DFT results

Formula, Space group, System, Method, Remark, Result
Pb6CdSnS8, "P2/m, monoclinic", "neutral point defect Sn_i, calculated in a cell of 32 atoms", DFT (r2SCAN), -, largest displacement of a host atom 3.174 angstrom
cobalt dioxide (CoO2), "R-3m, rhombohedral", "two-dimensional (2D) nanosheet, 2-layer", r²SCAN+D3(BJ), -, magnetic moment 0.33 μB/atom
ScO2, C2/m, "(010) surface, 5.0 Å film", hybrid DFT (HSE06), -, calculated energy band gap 3.73 eV
Ge2S3Te, -, two-dimensional (2D) nanosheet, DFT (LDA), doubtful: it includes the strain energy of another functional's geometry, formation energy -0.19 eV per atom
MgY2ScC, "P4/mmm, tetragonal", "neutral point defect V_Mg, 40-atom cell, chemical potentials of the pure elements", WC, doubtful: it includes the strain energy of another functional's geometry, formation energy 1.74 eV
PtIrCu2Al6, "Cm, monoclinic", -, DFT (r2SCAN), -, DOS within ~0.4 eV of E_F 0.193 states/eV per atom
Mg3Pt12Ag, "P4/mmm, tetragonal", "neutral point defect V_Pt (site 2 of 5), calculated in a cell of 32 atoms", DFT (r2SCAN), -, mean radial displacement of the defect's first coordination shell (positive outward) -0.013 angstrom; largest displacement of a host atom 0.026 angstrom
(10-10) Pt3B2 surface, "R-3c, rhombohedral", 6.8 Å thick layer, r²SCAN+SOC, -, calculated energy band gap 0.00 eV